DFT results

Task: estimate the PBEsol result for CaZnW2O8 (I-4) (remark: doubtful: the cell and its end members may not have kept one structure).
Answer: energy of mixing ΔE_mix (reference states: CaWO4 and ZnWO4, both in space group I41/a) 29.37 meV/atom